First-principles data

| Formula | Symmetry | Theory | G [GPa] | Modulus of elasticity [GPa] |
|---|---|---|---|---|
| MoMn | Pm-3m | PBE | 68 | 185 |
| CsTiNbO5 | Pnma | r2SCAN+rVV10 | 41 | 104 |